## C4 Ti3 W1 (Pm-3m, #221), (100)-oriented surface
RPBE results
RPBE activation energy for H2 dissociation from the gas phase: 0.76 eV
RPBE transition-state energy for H2 dissociation: 0.76 eV
RPBE energy of H2 fragments coadsorbed on neighboring sites: 0.69 eV

## La3SnN (Pm-3m), (100) surface
RPBE results
RPBE activation energy for H2 dissociation from the gas phase: 0.08 eV
dissociation barrier of adsorbed H2 (RPBE): 0.17 eV
RPBE transition-state energy for H2 dissociation: 0.08 eV
adsorption energy of intact H2 (RPBE): -0.10 eV
RPBE energy of H2 fragments coadsorbed on neighboring sites: -0.88 eV

## Al1 Pt1 Yb1 (Pnma, #62), (101)-oriented surface
RPBE results
RPBE activation energy for H2 dissociation from the gas phase: 0.40 eV
RPBE energy of H2 fragments coadsorbed on neighboring sites: -0.17 eV
RPBE transition-state energy for H2 dissociation: 0.40 eV

## As1 Ge1 Rh1 (Pmn2_1, #31), (110)-oriented surface
RPBE results
RPBE activation energy for H2 dissociation from the gas phase: 0.17 eV
RPBE transition-state energy for H2 dissociation: 0.10 eV
RPBE energy of H2 fragments coadsorbed on neighboring sites: 0.06 eV

## Ni2 Si2 Zr1 (I4/mmm, #139), (103)-oriented surface
RPBE results
remark: on (103), nearest to Ni
RPBE activation energy for H2 dissociation from the gas phase: 0.24 eV
dissociation barrier of adsorbed H2 (RPBE): 0.40 eV
RPBE transition-state energy for H2 dissociation: 0.24 eV
RPBE energy of H2 fragments coadsorbed on neighboring sites: -0.04 eV

## ordered MgPtSn0.5Si0.5 (P2_1/m, #11), (101)-oriented surface
RPBE results
remark: on (101), nearest to Pt
RPBE activation energy for H2 dissociation from the gas phase: 0.37 eV
RPBE transition-state energy for H2 dissociation: 0.37 eV
RPBE energy of H2 fragments coadsorbed on neighboring sites: 0.05 eV

## C2 Sc1 W1 (R-3m, #166), (10-14)-oriented surface
RPBE results
RPBE activation energy for H2 dissociation from the gas phase: 0.77 eV
RPBE transition-state energy for H2 dissociation: 0.77 eV
RPBE energy of H2 fragments coadsorbed on neighboring sites: -0.26 eV

## Cu5 Ga1 (P-62m, #189), (0001)-oriented surface
RPBE results
remark: on the Cu side of (0001), nearest to Cu
RPBE activation energy for H2 dissociation from the gas phase: 0.61 eV
RPBE transition-state energy for H2 dissociation: 0.61 eV
RPBE energy of H2 fragments coadsorbed on neighboring sites: -0.07 eV

## Ac1 Ga1 Pt1 (P-62m, #189), (11-20)-oriented surface
RPBE results
RPBE activation energy for H2 dissociation from the gas phase: 0.28 eV
RPBE transition-state energy for H2 dissociation: 0.28 eV
RPBE energy of H2 fragments coadsorbed on neighboring sites: -0.24 eV

## Au4 U1 Zn2 (I4/mmm, #139), (101)-oriented surface
RPBE results
remark: on (101), nearest to Au
RPBE activation energy for H2 dissociation from the gas phase: 0.36 eV
RPBE transition-state energy for H2 dissociation: 0.36 eV
RPBE energy of H2 fragments coadsorbed on neighboring sites: -0.08 eV

## Co1 Cu1 Ga3 (P-3m1, #164), (11-20)-oriented surface
RPBE results
RPBE activation energy for H2 dissociation from the gas phase: 0.21 eV
dissociation barrier of adsorbed H2 (RPBE): 0.06 eV
adsorption energy of intact H2 (RPBE): -0.21 eV
RPBE energy of H2 fragments coadsorbed on neighboring sites: -0.33 eV

## Ac1 In1 Pt1 (P-62m, #189), (11-21)-oriented surface
RPBE results
RPBE activation energy for H2 dissociation from the gas phase: 0.34 eV
RPBE transition-state energy for H2 dissociation: 0.34 eV
RPBE energy of H2 fragments coadsorbed on neighboring sites: -0.16 eV